With DFT-r2SCAN, we obtain for V2Zn2Ga in Cmcm an enthalpy of formation of -0.1 eV per atom.
With DFT-r2SCAN, we obtain for Sc2Ni5AlB2 in P4/mbm, #127 an enthalpy of formation of -0.6 eV per atom.